First-principles data

Within r²SCAN, NiPtZn<sub>6</sub> [Fmmm, orthorhombic] is found to have a Fermi-level density of states g(E<sub>F</sub>) in the presence of SOC of 0.31 per eV per atom and an atomization energy per atom with SOC of 2.55 eV atom⁻¹.
BiSn<sub>2</sub>Te<sub>3</sub> [Immm, orthorhombic] was studied in r2SCAN+rVV10, where its Fermi-level density of states g(E<sub>F</sub>) in the presence of SOC equals 0.24 per eV per atom.
Ga<sub>2</sub>SnBi [P2<sub>1</sub>/m, monoclinic] was studied in r2SCAN+rVV10, where its Fermi-level density of states g(E<sub>F</sub>) in the presence of SOC equals 0.45 per eV per atom.
Within r²SCAN, RhPd<sub>2</sub>Sn<sub>2</sub> [Cmc2<sub>1</sub>, orthorhombic] is found to have a Fermi-level density of states g(E<sub>F</sub>) in the presence of SOC of 0.43 per eV per atom.
BaCuAuSn<sub>2</sub> [I-4m2, tetragonal] was studied in r²SCAN, where its Fermi-level density of states g(E<sub>F</sub>) in the presence of SOC equals 0.36 per eV per atom.
Within r²SCAN, Y<sub>2</sub>MgPt<sub>4</sub>Si<sub>3</sub> [P-4m2, tetragonal] is found to have a Fermi-level density of states g(E<sub>F</sub>) in the presence of SOC of 0.45 per eV per atom and an atomization energy per atom with SOC of 5.55 eV atom⁻¹.
Within r2SCAN+rVV10, KPdI6 [C2/m] is found to have a Fermi-level density of states g(E<sub>F</sub>) in the presence of SOC of 0.71 per eV per atom.
Within r²SCAN, Mn<sub>4</sub>Rh<sub>4</sub>Pt<sub>5</sub> [I4/m, tetragonal] is found to have a Fermi-level density of states g(E<sub>F</sub>) in the presence of SOC of 0.86 per eV per atom and an atomization energy per atom with SOC of 5.00 eV atom⁻¹.